Simulation summary

When Bi2PtO2S2 [Immm] is calculated with HSE06, the net magnetic moment is 0.0 μB per atom. We ran r2SCAN on Ti2WO6 (titanium tungsten oxide) [P4_2/mnm] and found that its net magnetic moment is 0.0 μB per atom. When vanadium oxydifluoride (VOF2) [Pna2_1] is calculated with r2SCAN+U, the net magnetic moment is 0.0 μB per atom. When intermetallic La2RhAuSn2 [P2_1/m] is calculated with r2SCAN, the net magnetic moment is 0.0 μB per atom. We ran PBE on Cs2PbVCl6 (cesium lead vanadium chloride) [Fm-3m] and found that its net magnetic moment is 0.0 μB per atom. We ran r2SCAN on GdNb2B6 [P63/mmc] and found that its net magnetic moment is 0.8 μB per atom. We ran PBE on La2Ga2Br [R-3m] and found that its net magnetic moment is 0.0 μB per atom. When silver indium selenide (AgInSe2) [Pna2_1] is calculated with PBE, the net magnetic moment is 0.0 μB per atom. When ZrNbI4Br [P-1] is calculated with r2SCAN+D4, the net magnetic moment is 0.0 μB per atom. We ran r2SCAN on LaMgSi (lanthanum magnesium silicide) [P4/nmm] and found that its net magnetic moment is 0.3 μB per atom. When Ca2Pt2Ge (calcium platinum germanide) [C2/c] is calculated with PBE, the net magnetic moment is 0.0 μB per atom. When intermetallic Ta2Fe3Co [P6_3/mmc] is calculated with PBE, the net magnetic moment is 0.0 μB per atom. When Be3CH2 [P-62m] is calculated with r2SCAN, the net magnetic moment is 0.0 μB per atom. We ran r2SCAN on MgAl3ZrN5 (magnesium aluminum zirconium nitride) [R3m] and found that its net magnetic moment is 0.0 μB per atom. When Hg3O2 (mercury oxide) [P-1] is calculated with PBEsol, the net magnetic moment is 0.0 μB per atom. We ran PBE on KLaTe2 (potassium lanthanum telluride) [R-3m] and found that its net magnetic moment is 0.0 μB per atom. We ran PBE on CsLiIr2Se4 [P63/mmc] and found that its net magnetic moment is 0.0 μB per atom. When InIrF6 [Fm-3m] is calculated with r2SCAN, the net magnetic moment is 0.0 μB per atom. When intermetallic Li6MgSn [Fm-3m] is calculated with r2SCAN, the net magnetic moment is 0.0 μB per atom. We ran PBE on U3Fe3Sb4 (uranium iron antimonide) [I-43d] and found that its net magnetic moment is 0.0 μB per atom. We ran r2SCAN+rVV10 on Pa2VO6 (protactinium vanadium oxide) [P4_2/mnm] (remark: the magnetic order is undecided) and found that its net magnetic moment is 0.0 μB per atom. When ScIr3B2 (scandium iridium boride) [P-62m] is calculated with PBE, the net magnetic moment is 0.0 μB per atom. We ran r2SCAN+rVV10 on CsRb4F5 [R-3m] and found that its net magnetic moment is 0.0 μB per atom. When LiCuSe (lithium copper selenide) [I4/mmm] is calculated with r2SCANh, the net magnetic moment is 0.0 μB per atom. When CaGaSi [P63/mmc] is calculated with r2SCAN, the net magnetic moment is 0.0 μB per atom. When Hf3Zn4Ge2 (hafnium zinc germanide) [P-62m] is calculated with r2SCAN, the net magnetic moment is 0.0 μB per atom. We ran r2SCAN+rVV10 on CsPd2F5 [Imma] and found that its net magnetic moment is 0.0 μB per atom. We ran r2SCAN on SrLa2O4 (strontium lanthanum oxide) [R-3m] and found that its net magnetic moment is 0.0 μB per atom. When Cs2CdFeO4 (cesium cadmium iron oxide) [I-4] is calculated with r2SCAN+U, the net magnetic moment is 0.0 μB per atom. We ran HSEsol on NaMgP (sodium magnesium phosphide) [P-43m] and found that its net magnetic moment is 0.0 μB per atom. We ran PBE on LuNi4B (lutetium nickel boride) [P6/mmm] and found that its net magnetic moment is 0.0 μB per atom. We ran r2SCAN+rVV10 on NbNI [Pmmn] and found that its net magnetic moment is 0.0 μB per atom.